formula  space group  case  theory  calculated min. direct gap [eV]
Br2 K2 O1 Rb2  I4/mmm  -  r²SCAN+D4  1.336
B1 Ga1 P2  P3m1  (11-20) face, 7.0 Å thick layer  r2SCAN  1.567